Computed values

rev-vdW-DF2 run on the reaction Ti(NH)Cl3* → Ti(HCl)NCl2* on N/Ti-terminated TiN(100) finished: transition-state N–H bond length for the bond being broken = 2.99 angstrom, d_TS(Cl-H), forming bond = 1.30 angstrom, ν_imag of the transition state (magnitude, slab frozen) = 142 cm⁻¹, net Bader charge of the adsorbate at the transition state = -0.79 e, zero-point energy contribution to the forward activation barrier = -0.08 eV
PBEsol run on cubic Ir (iridium) (space group Fm-3m, #225), A-type step on the (111) surface, Ir atom coordinated by 10 atoms within 3.25 Å, non-reconstructed (557) vicinal with single-height steps separating terraces of width 13.3 Å finished: atomic shift from the bulk-truncated position perpendicular to the vicinal plane (positive toward the vacuum) = 0.05 angstrom, mean signed deviation of bond lengths from their bulk values = 0.1 %, ε_d − E_F (occupied states only) = -3.27 eV
scalar-relativistic ωB97M-V run on Mo–Ba pair (neutral atoms, isolated), head-on impact, CM-frame energies, lowest electronic state obtained (remark: not checked against measurements) finished: minimum approach distance at an energy of 1 eV = 2.134 angstrom, minimum approach distance at an energy of 3 eV = 1.952 angstrom, minimum approach distance at an energy of 10 eV = 1.743 angstrom, minimum approach distance at an energy of 30 eV = 1.516 angstrom, minimum approach distance at an energy of 100 eV = 1.238 angstrom, minimum approach distance at an energy of 300 eV = 0.976 angstrom
PBEsol on HSE06 geometries run on wurtzite GaN (space group P63mc), interstitial Ti, charge +1, spin 3/2, about C3v symmetry (remark: the ground state is unsure) finished: spin population summed over all Ga atoms = 0.55 electrons, spin population summed over all N atoms = 0.81 electrons, spin population summed over all Ti atoms = 1.64 electrons
PBE0-D3(BJ)//ωB97X-D3(BJ) run on gas-phase dissociative ionization e⁻ + SbH2(NMe2) → SbH2 + NMe2⁺ + 2 e⁻ (remark: not checked against measurements; a ground state's spin is unsure; the ion is taken intact, though it has a lower isomer) finished: 0 K thermochemical limit for the reaction = 10.62 eV
scalar-relativistic MP2 run on Ti–I pair (neutral atoms, isolated), lowest-lying state found, measured from the free-atom dissociation limit (remark: not checked against measurements; less sure, as one determinant describes the pair poorly) finished: potential energy of interaction with the atoms 1.8 Å apart = 5.501 eV, potential energy of interaction with the atoms 2 Å apart = 0.395 eV
LC-ωPBE-D3(BJ)/SMD//B3LYP-D4 run on the aqueous cleavage of the Si-F bond of Si(OSiH3)3-F (a cluster model of fluorinated SiO2) by H3PO4, 3 further explicit waters, etchant at 1 mol/L, associative path (remark: this method missed its lab check; the change with temperature is unreliable) finished: base-10 logarithm of the per-bond Eyring rate in s⁻¹ at 80 °C and an etchant concentration of 1 mol L⁻¹ = 0.4, base-10 logarithm of the per-bond Eyring rate in s⁻¹ at 160 °C and an etchant concentration of 1 mol L⁻¹ = 0.4
HSE06 + Boltzmann transport with a constant relaxation time run on B32 LiZn, relaxed using the r2SCAN functional (remark: the same calculation in r2SCAN missed its lab check on Hall coefficients for a constant mean free path) finished: normal Hall coefficient at 295 K (low field, negative for n-type conduction) = 0.827 ×10⁻¹⁰ m³/C